Simulation summary

HSE06 hybrid DFT run on anatase TiO2 [I41/amd], N on O's site next to N on O's site, charge +1, spin 1/2, about Cs symmetry, nucleus: Ti with 4 O at 1.84 to 1.93 Å and 2 N at 1.90 to 2.23 Å, 2.23 Å from the atom with the most spin (remark: hardly checked against measurements for such a metal; this charge is never the stable one; the orbital term is left out, and may be large) finished: ⁴⁷Ti anisotropic hyperfine coupling b (A∥ = a + 2b) = 0.40 MHz
PBEsol on HSE06 geometries run on monoclinic hafnium oxide, Zr–Ti defect pair (Zr_Hf–Ti_Hf), charge +1, spin 1/2, about C1 symmetry, nucleus: Ti with 7 O at 1.88 to 2.24 Å, part of the defect, 2.06 Å from the atom with the most spin (remark: transition-metal guests' couplings missed their lab check; the orbital term is left out, and may be large) finished: ⁴⁷Ti anisotropic hyperfine coupling b (A∥ = a + 2b) = -0.15 MHz